Calculated properties

(011)-oriented Sc6Fe2Tl surface (Immm, orthorhombic); r²SCAN; surface formation energy 1.4 J/m^2
Nd3Pd6Sb5 (Pmmn), (011) surface; r²SCAN; surface formation energy 0.8 J/m^2
SrAl2S4 (strontium thioaluminate) (Cccm, orthorhombic), (011)-oriented surface; r2SCAN+rVV10; surface formation energy 0.4 J/m^2
(011)-oriented CdSnAsP surface (I212121, orthorhombic); r²SCAN; surface formation energy 0.7 J/m^2
CdBeS2 (I-42d), (102) surface; r²SCAN; surface formation energy 0.5 J/m^2
(110)-oriented V3Re surface (Fm-3m, cubic); r²SCAN; surface formation energy 3.0 J/m^2
(101)-oriented Sr2Ga2O5 surface (Pbca, orthorhombic); r²SCAN; surface formation energy 1.2 J/m^2
(13-3)-oriented Al5Sb3Te3 surface (Cm, monoclinic); r²SCAN (remark: may be polar); surface formation energy 0.6 J/m^2
Al2S3 (dialuminum trisulfide) (I41/amd, tetragonal), (110)-oriented surface; r²SCAN; surface formation energy 0.4 J/m^2
(0001)-oriented LiAcBi surface (P-6m2, hexagonal); r2SCAN+rVV10; surface formation energy 1.0 J/m^2
(201)-oriented UNiAs2 surface (P4/nmm, tetragonal); r²SCAN (remark: perhaps lowered by a distortion); surface formation energy 1.2 J/m^2
(132)-oriented Sr2La2O5 surface (Cmcm, orthorhombic); r²SCAN; surface formation energy 0.8 J/m^2
(001)-oriented Co5Si2B surface (I4/mcm, tetragonal); r²SCAN; surface formation energy 2.0 J/m^2
(210)-oriented FeSi-type ZrSb surface; r2SCAN+rVV10; surface formation energy 1.5 J/m^2
(112)-oriented Mg3Ag2Ga9 surface (Immm, orthorhombic); r²SCAN; surface formation energy 0.7 J/m^2
(001)-oriented Ca4Ni3In16 surface (P4/mmm, tetragonal), spin polarization neglected; r²SCAN; surface formation energy 0.6 J/m^2
(001)-oriented BiSc2O2 surface (I4/mmm, tetragonal); r2SCAN+rVV10; surface formation energy 1.0 J/m^2
(20-23)-oriented 6H-carborundum surface (P63mc, hexagonal); r²SCAN (remark: may be polar); surface formation energy 3.6 J/m^2 [experiment: SiC (hexagonal, P63mc): mean surface energy 3 J/m²]
(001)-oriented BaGaAlO4 surface (C2, monoclinic); r²SCAN; surface formation energy 1.1 J/m^2
LaCuOTe (lanthanum copper oxytelluride) (P4/nmm, tetragonal), (102)-oriented surface; r2SCAN+rVV10; surface formation energy 0.7 J/m^2
InAl7N8 (Cm), (010) surface; r²SCAN; surface formation energy 3.0 J/m^2
(112)-oriented Zr3Os surface (I-42m, tetragonal); r²SCAN; surface formation energy 1.8 J/m^2
Mn5Co6Al (Cmmm), (100) surface; r²SCAN; surface formation energy 2.4 J/m^2
(110)-oriented Hg2InBi5 surface (Cm, monoclinic); r2SCAN+rVV10; surface formation energy 0.4 J/m^2
(001)-oriented HfCuSi surface (Pnma, orthorhombic); r²SCAN; surface formation energy 2.1 J/m^2
(012)-oriented Al8GeO14 surface (Pmc21, orthorhombic); r²SCAN (remark: may be polar); surface formation energy 1.6 J/m^2
(001)-oriented Lu3Cu4Si4 surface (Immm, orthorhombic); r²SCAN; surface formation energy 1.8 J/m^2
(10-2)-oriented Pd5Se4 surface (P21/c, monoclinic); r²SCAN; surface formation energy 0.6 J/m^2
(010)-oriented BaCd2O3 surface (Immm, orthorhombic); r²SCAN; surface formation energy 0.7 J/m^2
Sr5V3O12Cl (strontium chlorovanadate) (P63/m, hexagonal), (10-11)-oriented surface; r²SCAN; surface formation energy 0.7 J/m^2
(221)-oriented B2 iron monosilicide surface, spin polarization neglected; r²SCAN; surface formation energy 2.4 J/m^2
(010)-oriented KTbCdTe3 surface (Cmcm, orthorhombic); r2SCAN+rVV10; surface formation energy 0.3 J/m^2